Simulation summary

* α-strontium cyanamide, Ba_Sr defect, on 1 of 8 sublattice sites: DFT-PBEsol substitution energy 0.24 eV
* CoMn3 (space group Pm-3m, No. 221), Ru_Co defect, on 1 of 8 sublattice sites: MACE-MPA-0 (machine-learned potential) substitution energy 0.49 eV
* Ti3Ir2NiAl3 (space group P-62m), Si substituting for Al, 1 in 9: r2SCAN+SOC (remark: doubtful: it includes the strain energy of another functional's geometry) substitution energy -0.15 eV
* HfZrNb2N4 (space group P-6m2), C substituting for N (next to 3 Nb and 3 Zr), 1 in 16: DFT (r2SCAN) substitution energy 1.45 eV
* Ga2InN3 (space group Pmn2_1, No. 31), Sn_In defect, on 1 of 4 sublattice sites: BEEF-vdW substitution energy 0.71 eV
* HfTi3C3N (space group R3m), Na substituting for Hf, 1 in 4: DFT (r2SCAN) substitution energy 4.96 eV
* MoSe8Ti2W (space group Imm2, No. 44), Sb_Se defect (site 3 of 4), on 1 of 16 sublattice sites: HSE06+D3(BJ) (remark: doubtful: it includes the strain energy of another functional's geometry) substitution energy 2.25 eV
* C2In2TaTi3 (space group P3m1, No. 156), W_Ta defect, on 1 of 4 sublattice sites: hybrid DFT (HSE06) (remark: doubtful: it includes the strain energy of another functional's geometry) substitution energy 1.11 eV
* Y2IrSi (space group C2), Au substituting for Ir, 1 in 7: hybrid DFT (HSE06) substitution energy 0.50 eV
* In3Pt12Ta (space group P4/mmm, No. 123), Ge_In defect (site 1 of 2), on 1 of 6 sublattice sites: MACE-MPA-0 (machine-learned potential) substitution energy 0.49 eV
* AlGa3P4 (space group C222_1, No. 20), Zn_Ga defect (site 1 of 2), on 1 of 12 sublattice sites: PET-OMAD-S (machine-learned potential) substitution energy 0.75 eV
* Hg5Te8Zn3 (space group P1, No. 1), Cd_Zn defect (site 2 of 3), on 1 of 6 sublattice sites: r2SCAN+D4+SOC (remark: doubtful: it includes the strain energy of another functional's geometry) substitution energy -0.03 eV